Simulation summary

r²SCAN on r²SCAN+rVV10 geometries run on fluorinated monoclinic HfO2(-111), with 18.3 F per nm², surface Hf atom (bonded to 3 O and 4 F, and to O of the adsorbate; 2.2 Å below the adsorbate-free surface's top heavy atom) beside intact adsorbed W(CO)6, coverage 0.76 per nm² (remark: the surface is metastable, as it has a lower form; a bond of the surface opens; less sure, as electrons probably drifted into a level that the hole pulls down) finished: Bader charge of Hf (with the core hole, counting its charge) = 2.83 e
r²SCAN on r²SCAN+rVV10 geometries run on pristine Mo(110), Hf atom (bonded to 3 N and C, and to 3 Mo of the surface) of intact adsorbed HfCp(NMe2)3, coverage 0.89 × 10¹⁴ cm⁻² (remark: partly dissociated, with a bond stretched by over 18%) finished: Bader charge of Hf (ground state) = 2.03 e, Bader charge of Hf (with the core hole, counting its charge) = 1.66 e, adsorbate's gain of Bader electrons with the core hole (which overstates the charge transfer) = 1.16